compound, case, functional, remark, reaction energy from separated reactants to separated products [eV]
Si₂Ge≡Ge• centre near the SiO2/relaxed Si0.5Ge0.5(001) interface, "0.5 Å into the Si0.5Ge0.5 from interface 2, total charge 0, reaction: Ge• + HCl → Ge-Cl + H", r2SCAN+rVV10, one path at one site in one model; not checked against measurements, 0.95
"three-coordinated Si defect (2 × Si, 1 × O neighbors) near the interface of Si(001) with a SiO2/HfO2 stack, SiO2 next to the Si", "0.5 Å into the Si from interface 4, the lower (001) face of Si against SiO2, total charge 0, reaction: Si• + H2 → Si-H + H", r2SCAN+rVV10, one path at one site in one model; the same calculation in HSE06 missed its lab check, 1.00